Relaxed structures from a DFT study of N on O's site near the interface of amorphous Al2O3 on amorphous InGaZn4O7

They can include metastable forms and reference structures, such as a clean host or a free molecule. Learned potentials proposed many of the starting structures, and made any amorphous part.

A periodic cell (Al104Ga22In22NO309Zn88, charge +1), relaxed in HSE06:
546
Lattice="11 11 0 -11 11 0 0 0 25.5228" pbc="T T T"
Zn 3.568 4.382 0.037
Al -7.384 12.35 0.034
Al 3.621 12.346 0.006
Zn 3.57 15.396 0.039
O -2.442 18.777 0.146
Zn 0.554 1.345 0.2
O -2.439 7.754 0.175
Zn 0.563 12.354 0.16
O -5.476 14.907 0.167
O 5.514 14.875 0.163
Al -0.31 4.58 0.329
Zn 2.244 6.957 0.344
Al -0.32 15.61 0.324
Zn 2.237 17.975 0.346
Zn -0.482 7.889 0.437
Zn -5.914 8.64 0.364
Zn 5.093 8.635 0.351
Zn -0.487 18.93 0.413
Ga -4.353 11.496 0.49
Ga 6.642 11.502 0.495
O -4 9.726 0.57
O 6.999 9.733 0.554
In -3.421 5.822 0.655
In -3.428 16.842 0.654
O -7.804 8.844 0.76
O 3.201 8.834 0.759
O 2.999 5.608 1.422
O -4.984 7.202 1.412
O 6.013 7.209 1.412
Zn -2.376 13.304 1.403
Zn 8.622 13.29 1.417
O 3.001 16.622 1.419
O -7.045 12.875 1.689
O 3.961 12.852 1.669
O -0.564 1.556 1.842
O -0.555 12.561 1.809
O -3.221 3.981 2.056
O -0.128 4.476 2.114
O 0.87 7.593 2.102
In -3.256 8.445 2.111
In 7.753 8.468 2.092
O -4.123 12.36 2.098
O 6.87 12.361 2.101
O -3.22 14.985 2.053
O -0.128 15.492 2.107
O 0.873 18.608 2.081
In -5.268 14.196 2.256
In 5.727 14.198 2.257
Zn 4.466 6.523 2.367
Zn 4.47 17.524 2.374
O -2.335 17.601 2.536
Zn 1.368 5.696 2.572
O -2.333 6.585 2.558
Zn -8.63 8.904 2.606
Zn 2.373 8.888 2.594
Zn 1.373 16.71 2.567
Zn -0.307 10.897 2.763
Zn 10.73 10.903 2.821
O -1.461 9.349 2.952
O -9.309 10.689 3.047
O 1.679 10.682 3.023
Ga -7.936 11.964 3.046
Ga 3.063 11.964 3.025
O -1.462 20.368 2.953
Zn 0.348 13.801 3.14
Zn 0.343 2.801 3.163
O -6.116 15.877 3.298
O 4.887 15.879 3.308
Zn -0.505 7.687 3.544
Zn -0.503 18.698 3.519
In -2.055 4.822 3.639
O -7.196 7.916 3.614
O 3.795 7.908 3.619
O -4.035 9.568 3.647
O 6.96 9.578 3.634
In -2.044 15.831 3.617
O 2.189 2.449 3.806
O -6.581 11.015 3.828
O 4.397 11.016 3.835
Zn -4.67 11.635 3.843
Zn 6.309 11.641 3.849
O 2.191 13.445 3.788
Zn -5.716 8.945 4.443
Zn 5.291 8.934 4.432
O -5.446 13.539 4.357
O 5.549 13.542 4.358
O 1.975 16.454 4.439
O 1.961 5.459 4.452
In 3.456 3.866 4.619
Ga -2.349 9.989 4.604
Ga 8.643 9.998 4.6
In 3.462 14.853 4.63
O -0.778 3.404 4.696
O -0.774 14.402 4.673
Zn -5.225 5.713 4.841
O 10.282 11.148 4.809
O -0.72 11.153 4.77
Zn -5.232 16.719 4.823
O 0.94 19.372 4.845
O 0.936 8.388 4.876
O -1.031 6.311 5.038
O -1.027 17.308 5.012
Zn 2.62 7.306 5.087
Zn 1.061 10.344 5.074
Zn 2.625 18.305 5.072
Zn -9.97 10.312 5.224
O -3.407 5.001 5.29
O -3.408 16.015 5.259
O -3.322 11.405 5.363
O 7.67 11.417 5.355
O -4.631 7.362 5.574
O 6.356 7.366 5.559
Zn -6.72 11.499 5.703
Zn 4.238 11.468 5.717
In 0.402 15.825 5.727
In 0.393 4.834 5.754
O -2.061 8.626 5.816
O -2.072 19.623 5.798
Ga -2.857 6.847 5.925
Zn -1.575 12.529 5.928
Ga -2.867 17.846 5.892
Zn 9.42 12.527 5.955
O -6.349 15.641 6.077
O 4.66 15.629 6.092
O -5.949 9.737 6.207
O 5.052 9.729 6.191
O -8.566 11.243 6.208
O 2.383 11.193 6.205
In -4.539 14.225 6.171
In 6.455 14.208 6.193
In -0.232 7.944 6.605
In -0.237 18.928 6.573
O 1.803 3.587 6.709
O 1.812 14.576 6.681
O 3.274 18.703 6.844
O 3.247 7.69 6.871
Zn -4.378 10.788 6.904
Zn 6.605 10.803 6.891
Zn 1.52 1.673 7.009
O -5.61 12.457 7.016
O 5.355 12.452 7.007
Zn 1.525 12.655 7.03
O -2.792 13.467 7.133
Zn -5.641 8.117 7.237
Zn 5.315 8.116 7.224
O 8.198 13.442 7.172
Zn -8.155 9.584 7.419
Zn 2.784 9.572 7.436
O 0.577 17.156 7.411
O 0.791 20.458 7.446
O 0.554 6.148 7.45
O -0.281 1.465 7.615
O 0.793 9.351 7.637
O -0.292 12.449 7.594
O -2.265 17.866 7.712
O -2.274 6.871 7.755
Zn 4.696 5.137 7.959
Zn 4.711 16.122 7.976
O -4.734 15.047 8.18
O 6.278 15.038 8.209
Zn 2.346 17.781 8.235
Zn 2.3 6.809 8.286
O -4.255 9.614 8.432
O 6.734 9.653 8.43
Zn -1.272 13.849 8.547
Ga 1.995 14.827 8.533
Zn -1.268 2.844 8.586
Ga 1.976 3.829 8.557
O -5.369 6.75 8.561
O 5.619 6.765 8.551
Zn 0.055 10.812 8.627
Zn -6.75 12.185 8.565
Zn 4.254 12.173 8.584
Zn 0.084 21.804 8.615
Zn -3.978 13.375 8.786
Zn 7.028 13.375 8.831
Zn -3.677 16.604 8.843
Zn -3.656 5.607 8.856
O -7.146 10.305 8.942
O 3.838 10.286 8.933
O 2.576 13.11 8.899
Zn -0.718 5.708 9.015
O -8.41 13.127 8.951
Zn -0.719 16.712 8.951
O 3.139 5.105 9.122
In -2.7 8.484 9.136
In 8.274 8.477 9.052
O 3.144 16.109 9.125
O -2.174 15.458 9.35
O -2.181 4.441 9.41
O 0.428 15.007 9.44
O 0.421 3.987 9.485
O 9.504 10.058 9.607
O -1.509 10.099 9.657
O -5.299 12.421 9.911
O 5.712 12.399 9.934
O 2.419 18.71 9.867
O 2.431 7.62 9.977
Zn -5.308 10.227 10.077
Zn 5.657 10.211 10.088
O -2.417 13.032 10.079
O 8.6 13.002 10.124
O 1.173 10.955 10.247
O -9.832 10.918 10.255
O -0.477 18.106 10.271
O -0.497 7.059 10.372
Zn -5.441 7.258 10.424
Zn 5.548 7.295 10.419
O -3.438 18.077 10.398
O -3.427 7.064 10.451
In -8.133 9.593 10.702
In 2.83 9.583 10.687
Ga 8.542 11.274 10.721
Ga -2.435 11.347 10.787
In -8.844 12.648 10.98
In 2.156 12.672 10.972
Ga -2.527 14.675 11.113
Ga 1.159 18.217 11.072
Ga -2.524 3.647 11.164
Zn 3.473 5.181 11.176
Ga 1.133 7.2 11.185
Zn 3.522 16.086 11.235
O -6.221 8.824 11.26
O 4.736 8.828 11.277
Zn -0.241 9.894 11.305
O 7.166 10.315 11.322
O -3.829 10.377 11.343
O -4.342 14.9 11.34
Zn -0.246 20.788 11.271
Ga 5.425 13.438 11.41
Ga -5.531 13.475 11.373
O 6.664 14.828 11.441
Zn 0.429 15.398 11.409
Zn 0.426 4.341 11.468
O 3.732 14.165 11.518
O -7.22 14.246 11.609
Zn -1.975 17.935 11.685
Zn -1.987 6.929 11.793
O -7.507 11.313 11.827
O 3.493 11.303 11.805
O 4.967 6.143 11.946
O -1.375 15.947 11.863
O -1.369 4.872 11.959
O -6.002 6.113 11.98
O 1.204 8.828 12.033
O 1.221 19.778 12.035
O 0.688 2.529 12.147
O 1.721 5.68 12.147
O 9.737 11.209 12.113
O -1.201 11.364 12.136
O 0.729 13.633 12.142
O 1.76 16.748 12.082
O -1.615 8.677 12.637
Zn -4.489 16.314 12.749
O -1.587 19.588 12.659
Zn -4.466 5.282 12.821
O -2.477 13.643 12.907
Ga -0.804 1.702 12.969
O -2.41 2.618 12.998
Zn -6.237 7.832 12.993
Zn 4.598 7.792 13.01
Zn 7.729 9.528 12.994
Zn -3.263 9.603 13.019
O -5.297 12.596 13.076
Ga -0.792 12.891 13.054
O 5.636 12.603 13.154
Al 4.078 11.523 13.421
Al -6.838 11.617 13.409
O -3.004 17.23 13.644
O -2.924 6.205 13.677
Zn 0.019 8.741 13.667
Zn -6.79 14.52 13.684
Zn 0.049 19.602 13.683
Zn -1.318 16.336 13.821
Zn -1.197 5.255 13.901
O 2.866 7.514 13.933
O 3.039 18.59 13.897
Zn 4.319 14.239 14.045
Al 2.072 17.1 14.042
O -4.645 8.301 14.146
O 6.301 8.342 14.056
O -7.763 12.873 14.125
Ga -3.874 13.397 14.091
Ga 7.148 13.37 14.121
Zn 1.544 13.767 14.148
Al 1.812 5.991 14.2
Zn 1.488 2.597 14.265
O 0.162 6.902 14.268
O 3.149 12.68 14.252
O -4.788 15.036 14.278
O 2.786 15.462 14.259
O 0.31 17.731 14.297
O 0.48 4.362 14.405
O 4.172 9.979 14.354
O -6.763 10.079 14.359
O -0.306 14.903 14.427
O 6.222 15.018 14.359
O 0.001 1.349 14.525
O 0.137 12.351 14.476
O -3.798 10.639 14.615
O 7.19 10.653 14.582
N 3.3 4.894 14.7
O 1.226 9.752 14.848
O 1.24 20.745 14.786
Al -8.148 9.01 14.927
Al -3.392 7.307 15.005
Al 2.778 8.923 14.951
Al -3.524 18.308 14.966
Al 5.763 9.76 15.208
Al -5.209 9.756 15.271
Al -10.689 11.032 15.6
Al 0.337 11.085 15.593
O 4.169 5.608 15.738
O -3.202 12.917 15.782
O 7.844 12.868 15.796
O -1.926 7.907 15.896
O 9.676 10.374 15.948
O -2.112 18.786 15.922
Al -0.165 6.948 16.036
O -1.319 10.502 15.956
Al 8.103 11.142 15.973
Al -2.922 11.214 15.997
Al -4.967 15.683 15.977
O 4.423 16.684 16.049
O 1.954 17.041 16.039
Al -0.158 14.845 16.137
Al 5.92 15.726 16.059
O -4.464 17.391 16.116
Al 0.336 17.721 16.102
O 1.855 3.109 16.201
Al 0.422 4.356 16.242
O 4.576 14.213 16.155
Al 3.032 15.417 16.166
O 1.422 5.966 16.254
O -4.054 6.292 16.277
O -6.083 14.223 16.344
O 1.549 14.275 16.297
Al 3.329 3.986 16.355
O -1.119 5.476 16.394
O 5.276 11.158 16.543
O 3.054 8.306 16.577
O -7.834 8.496 16.569
O -5.598 11.15 16.584
O -4.641 8.855 16.711
O 6.325 8.911 16.661
O -0.758 16.487 16.688
O -3.453 15.237 16.901
O -3.667 4.044 17.032
Al -1.327 9.118 17.038
O 0.333 19.235 17.034
Al -1.311 19.917 16.955
O 0.25 8.328 17.114
O -10.122 11.519 17.103
O 0.834 11.592 17.119
Al 4.742 12.746 17.104
O -0.243 3.164 17.333
Al 3.246 6.435 17.328
Al -6.038 12.719 17.279
O -1.105 13.97 17.261
Al 3.488 17.489 17.401
Al -2.575 5.368 17.463
Al 7.689 13.382 17.549
Al -2.953 13.606 17.511
Al 1.414 2.077 17.584
Al 1.59 13.028 17.575
Al -2.311 16.385 17.598
Al 6.321 7.411 17.701
O -3.24 10.955 17.741
O 7.655 11.066 17.721
Al -4.598 7.461 17.843
Al 1.928 19.709 17.82
O 3.087 4.688 17.95
Al 1.849 8.647 17.866
O -7.704 12.567 17.89
Al -4.895 10.22 17.995
Al 6.025 10.216 17.957
O 3.238 12.514 17.976
O 3.104 15.725 17.958
O 4.908 6.481 18.273
O 6.034 13.283 18.263
O -4.669 13.352 18.293
O -6.014 6.602 18.457
O -3.275 17.584 18.474
O -3.262 6.587 18.599
O 2.34 7.182 18.644
O 9.458 9.467 18.631
O 2.388 18.224 18.602
O -1.534 9.468 18.745
O 8.97 12.934 18.733
O 2.186 10.032 18.85
O -8.775 10.061 18.855
Al -0.69 3.201 19.047
O -1.85 4.591 19.013
O 5.895 8.762 19.017
O 1.093 13.981 18.962
O -5.02 8.839 19.109
O -2.139 12.904 19.056
Al -0.775 14.105 19.136
O 1.329 2.831 19.196
Al 8.988 11.189 19.172
Al -7.705 11.421 19.224
O -1.828 15.602 19.156
O 5.058 11.083 19.331
O -5.91 11.198 19.286
Al -2.044 11.163 19.28
Al 3.303 11.317 19.278
Al 2.499 15.218 19.51
Al 2.574 4.137 19.57
Al 5.641 14.122 19.749
Al -5.159 14.115 19.78
O -4.588 4.684 20.042
Al 5.142 5.953 19.97
O -4.55 15.748 20.037
Al -1.021 19.559 20.041
O 1.12 5.277 20.054
Al -2.802 5.613 20.122
Al -5.823 5.948 20.087
Al -1.007 8.507 20.098
O -6.947 14.105 20.126
O 3.877 14.104 20.139
O 1.117 16.322 20.077
Al -2.876 16.675 20.142
O 0.703 19.437 20.136
O 0.715 8.415 20.18
O 10.662 11.281 20.234
Al 1.983 6.941 20.34
O -0.323 11.265 20.306
Al 2.007 17.989 20.324
Al -9.815 10.168 20.417
O -1.76 18.073 20.411
O -1.668 6.991 20.467
Al 5.014 8.652 20.549
Al 1.165 10.143 20.458
O 7.784 10.938 20.503
O 3.558 5.561 20.608
Al -5.976 8.647 20.586
O -3.24 10.837 20.577
O 3.556 16.585 20.638
O -8.542 11.428 20.793
Al -4.898 11.354 20.835
O 2.441 11.402 20.818
Al 6.101 11.359 20.849
O -0.539 3.063 20.905
O -7.703 8.34 20.974
O 3.296 8.335 20.968
O -0.473 14.045 20.971
O 5.826 7.15 21.125
O 5.853 13.072 21.145
O -5.163 7.166 21.202
O -5.02 13.072 21.199
Al 0.57 4.34 21.406
Al 0.559 15.388 21.436
Al -0.254 1.463 21.632
O -5.71 10.011 21.643
O 5.326 9.979 21.646
O -1.502 20.232 21.616
O -1.499 9.184 21.667
Al -0.26 12.444 21.697
Al -6.681 13.626 21.864
Al 4.214 13.631 21.876
O 2.2 3.777 22.021
O -2.628 5.527 22.004
O -2.618 16.58 22.002
O 1.835 6.625 22.132
O 2.169 14.779 22.055
O 1.825 17.653 22.132
Al -1.985 7.278 22.192
Al 8.413 10.539 22.191
Al -1.986 18.332 22.156
O -10.066 10.105 22.345
Al -2.597 10.497 22.25
O 0.938 10.069 22.392
Al 3.289 5.329 22.495
O -1.771 12.138 22.543
O 9.247 12.163 22.516
Al 3.269 16.349 22.512
Al -8.65 11.341 22.569
Al 2.334 11.313 22.61
Al -8.033 8.077 22.745
Al 2.976 8.061 22.734
O 3.943 12.143 22.795
O -7.025 12.151 22.77
O -6.276 15.086 22.824
O 4.697 15.084 22.826
O 1.067 1.65 22.895
O 1.064 12.626 22.949
O -0.205 4.79 22.954
Al 5.973 7.216 23.041
O -3.37 7.913 23.023
O 7.616 7.952 22.97
O -4.157 11.309 23.029
O 6.843 11.344 22.956
O -0.227 15.849 22.964
O 4.217 6.823 23.133
Al -5.035 7.216 23.092
O -6.801 6.835 23.163
O -0.573 18.526 23.232
Al -2.041 4.573 23.328
O -0.568 7.473 23.265
Al -2.058 15.62 23.333
Al -0.394 9.289 23.384
Al -5.93 10.573 23.38
Al 5.069 10.558 23.371
O -3.444 14.402 23.395
O 7.549 14.381 23.399
Al -0.394 20.339 23.354
O 3.264 9.831 23.471
O -7.752 9.857 23.473
Al -3.116 12.677 23.544
Al 7.905 12.666 23.548
Al 0.82 6.343 23.644
Al 0.802 17.383 23.641
Al 1.647 3.275 23.756
Al 1.635 14.29 23.777
O -2.034 9.938 23.909
O 8.949 9.968 23.863
Al -4.953 15.236 24.006
Al 6.035 15.214 24.001
O 2.284 5.089 24.078
O -5.252 8.869 24.078
O 5.753 8.87 24.07
O 2.268 16.11 24.091
O -4.478 5.875 24.217
O 1.94 7.857 24.203
O -4.455 16.896 24.192
O 1.922 18.884 24.208
Al 7.691 8.9 24.521
Al -3.303 8.883 24.555
O -7.982 13.734 24.746
O 3 13.748 24.764
Al -8.887 9.582 24.992
Al 2.117 9.557 24.987
O 0.4 3.162 25.093
O -1.92 4.742 25.11
O 0.299 9.511 25.092
O -5.959 11.408 25.085
O 5.055 11.413 25.062
O 0.379 14.185 25.09
O -1.933 15.765 25.116
O 0.288 20.559 25.064
O -2.994 12.491 25.267
O 8.018 12.472 25.268
O 0.351 6.146 25.415
O 0.329 17.179 25.406
O -8.83 11.328 25.496
O 2.174 11.317 25.455
